{"formula": "Ac3AgSiSe7", "sg": "P63", "xc": "r²SCAN+rVV10, without spin-orbit coupling, over all directions", "electron band mass [m_0]": 0.86}
{"formula": "orthorhombic CuGeO3", "sg": "Pmma", "case": "compare: mixture", "xc": "LDA against the same mixture relaxed again", "energy above the competing phase assemblage in the local-density approximation [meV atom⁻¹]": 124}
{"formula": "Al8V7O24(BO3)F", "sg": "P1", "xc": "hybrid DFT (HSE06)", "heat of formation [eV atom⁻¹]": -2.79}
{"formula": "CdHfO3", "sg": "R3c", "xc": "DFT (r2SCAN)", "mass density [g/cm3]": 8.82, "ΔE vs. competing phases [meV atom⁻¹]": 19, "cohesive energy (E_coh) [eV atom⁻¹]": 5.96}